Simulation summary

With r2SCAN+rVV10, we obtain for SiO2-B2O3-P2O5 glass (25.3 mol% B2O3 and 8 mol% P2O5, balance SiO2) (remark: a learned potential made the glass) a mass density ρ_m of 2.147 g cm⁻³, an elastic modulus of 48.5 GPa, an avg. CN of cations of 3.67, an avg. bond length of 1.528 Å and a formation energy of -2.72 eV atom⁻¹.

With r2SCAN+rVV10, we obtain for Si0.78Na0.22O1.67 glass (remark: a learned potential made the glass) a mass density ρ_m of 2.303 g cm⁻³, an elastic modulus of 58.6 GPa, an avg. CN of cations of 4.22, an avg. bond length of 1.833 Å and a formation energy of -2.87 eV atom⁻¹.

With r2SCAN+rVV10, we obtain for Zr0.75Ti0.25O2 glass (remark: a learned potential made the glass) a mass density ρ_m of 5.141 g cm⁻³, an elastic modulus of 141 GPa, an avg. CN of cations of 6.36, an avg. bond length of 2.093 Å and a formation energy of -3.58 eV atom⁻¹.

With DFT (r2SCAN), we obtain for N28Zr72 glass (remark: a learned potential made the glass) a mass density ρ_m of 6.425 g cm⁻³, a mean coordination number of 10.7, an avg. bond length of 2.932 Å and a formation energy of -0.873 eV atom⁻¹.

Calculations on TiO2-GeO2-Al2O3 glass (34.7 mol% GeO2 and 15.6 mol% Al2O3, balance TiO2) with r2SCAN+rVV10 (remark: a learned potential made the glass) yield a mass density ρ_m of 3.767 g cm⁻³, an elastic modulus of 96.3 GPa, an avg. CN of cations of 4.81, an avg. bond length of 1.853 Å and a formation energy of -2.76 eV atom⁻¹.

With r2SCAN+rVV10, we obtain for Nb2O5-TiO2-Ta2O5 glass (41.6 mol% Nb2O5 and 4.4 mol% Ta2O5, balance TiO2) (remark: a learned potential made the glass) a mass density ρ_m of 4.563 g cm⁻³, an elastic modulus of 99.9 GPa, an avg. CN of cations of 5.70, an avg. bond length of 1.956 Å and a formation energy of -3.01 eV atom⁻¹.

With r2SCAN+rVV10, we obtain for Si0.94Zr0.06OxNy glass (N/(N+O) = 0.9) (remark: a learned potential made the glass) a mass density ρ_m of 3.248 g cm⁻³, an elastic modulus of 243 GPa, an avg. CN of cations of 4.10, an avg. bond length of 1.768 Å and a formation energy of -1.27 eV atom⁻¹.

With DFT (r2SCAN), we obtain for glassy B16Fe56Ga19Mo9 (remark: a learned potential made the glass) a mass density ρ_m of 7.718 g cm⁻³, a mean coordination number of 12.0, an avg. bond length of 2.545 Å and a formation energy of 0.0248 eV atom⁻¹.

Calculations on As7S31Sb40Se22 glass with r2SCAN+rVV10 (remark: a learned potential made the glass) yield a mass density ρ_m of 4.695 g cm⁻³, an elastic modulus of 21.2 GPa, a mean coordination number of 2.54, an avg. bond length of 2.571 Å and a formation energy of -0.154 eV atom⁻¹.

Calculations on amorphous Si60La40 oxynitride with 25% N with r2SCAN+rVV10 (remark: a learned potential made the glass) yield a mass density ρ_m of 4.412 g cm⁻³, an elastic modulus of 93.0 GPa, an avg. CN of cations of 5.18, an avg. bond length of 2.137 Å and a formation energy of -2.82 eV atom⁻¹.

Calculations on Ge33S38Te29 glass with r2SCAN+rVV10 (remark: a learned potential made the glass) yield a mass density ρ_m of 4.079 g cm⁻³, an elastic modulus of 20.7 GPa, a mean coordination number of 2.67, an avg. bond length of 2.416 Å and a formation energy of -0.136 eV atom⁻¹.

Calculations on amorphous Si83B17 oxynitride with 81% N with r2SCAN+rVV10 (remark: a learned potential made the glass) yield a mass density ρ_m of 2.905 g cm⁻³, an elastic modulus of 223 GPa, an avg. CN of cations of 3.87, an avg. bond length of 1.689 Å and a formation energy of -1.34 eV atom⁻¹.

With r2SCAN+rVV10, we obtain for SiO2-K2O-B2O3-P2O5 glass (20 mol% K2O, 6.7 mol% B2O3 and 6.7 mol% P2O5, balance SiO2) (remark: a learned potential made the glass) a mass density ρ_m of 2.280 g cm⁻³, an elastic modulus of 35.3 GPa, an avg. CN of cations of 4.86, an avg. bond length of 2.146 Å and a formation energy of -2.74 eV atom⁻¹.

With r2SCAN+rVV10, we obtain for Hf0.52Ti0.48O2 glass (remark: a learned potential made the glass) a mass density ρ_m of 7.001 g cm⁻³, an elastic modulus of 120 GPa, an avg. CN of cations of 6.08, an avg. bond length of 2.033 Å and a formation energy of -3.51 eV atom⁻¹.

With a learned potential, we obtain for Si0.595Al0.405OxNy glass (N/(N+O) = 0.2) a ρ_mass of 2.644 g cm⁻³, an atomic number density ρ_0 of 78.92 atoms/nm³ and a cation coordination number (average) of 4.097.

With DFT (r2SCAN), we obtain for amorphous Co44Fe37Zr19 (remark: a learned potential made the glass) a mass density ρ_m of 7.900 g cm⁻³, a mean coordination number of 12.5, an avg. bond length of 2.675 Å and a formation energy of -0.0245 eV atom⁻¹.

With r2SCAN+rVV10, we obtain for Ta2O5-Nb2O5-GeO2 glass (26.3 mol% Nb2O5 and 24.6 mol% GeO2, balance Ta2O5) (remark: a learned potential made the glass) a mass density ρ_m of 6.065 g cm⁻³, an elastic modulus of 84.2 GPa, an avg. CN of cations of 5.41, an avg. bond length of 1.936 Å and a formation energy of -2.80 eV atom⁻¹.

With r2SCAN+rVV10, we obtain for amorphous Sb45Si20Ge5Te30 (remark: a learned potential made the glass) a mass density ρ_m of 5.333 g cm⁻³, an elastic modulus of 28.4 GPa, a mean coordination number of 3.02, an avg. bond length of 2.714 Å and a formation energy of 0.0959 eV atom⁻¹.

Calculations on Si0.66Al0.34OxNy glass (N/(N+O) = 0.59) with r2SCAN+rVV10 (remark: a learned potential made the glass) yield a mass density ρ_m of 3.009 g cm⁻³, an elastic modulus of 196 GPa, an avg. CN of cations of 4.13, an avg. bond length of 1.763 Å and a formation energy of -1.87 eV atom⁻¹.

Calculations on Al0.5Si0.5OxNy glass (N/(N+O) = 0.35) with r2SCAN+rVV10 (remark: a learned potential made the glass) yield a mass density ρ_m of 2.913 g cm⁻³, an elastic modulus of 159 GPa, an avg. CN of cations of 4.17, an avg. bond length of 1.761 Å and a formation energy of -2.35 eV atom⁻¹.

Calculations on amorphous P10Se50Te40 with r2SCAN+rVV10 (remark: a learned potential made the glass) yield a mass density ρ_m of 4.856 g cm⁻³, an elastic modulus of 17.4 GPa, a mean coordination number of 2.24, an avg. bond length of 2.540 Å and a formation energy of 0.0788 eV atom⁻¹.

Calculations on Si0.95B0.05OxNy glass (N/(N+O) = 0.35) with r2SCAN+rVV10 (remark: a learned potential made the glass) yield a mass density ρ_m of 2.546 g cm⁻³, an elastic modulus of 123 GPa, an avg. CN of cations of 3.93, an avg. bond length of 1.664 Å and a formation energy of -2.15 eV atom⁻¹.

With r2SCAN+rVV10, we obtain for Si0.88B0.12OxNy glass (N/(N+O) = 0.25) (remark: a learned potential made the glass) a mass density ρ_m of 2.430 g cm⁻³, an elastic modulus of 101 GPa, an avg. CN of cations of 3.86, an avg. bond length of 1.638 Å and a formation energy of -2.34 eV atom⁻¹.

With r2SCAN+rVV10, we obtain for As5S35Si10Te50 glass (remark: a learned potential made the glass) a mass density ρ_m of 4.243 g cm⁻³, an elastic modulus of 15.2 GPa, a mean coordination number of 2.32, an avg. bond length of 2.471 Å and a formation energy of -0.125 eV atom⁻¹.